Computed values

crystal & space group & method & energy of formation [eV per atom] & observed \\
\hline
monoclinic TiMg$_2$O$_4$ & #12 & TM & -2.9 & TiMg2O4 (Fd-3m): formation enthalpy -2164 kJ/mol (298 K) \\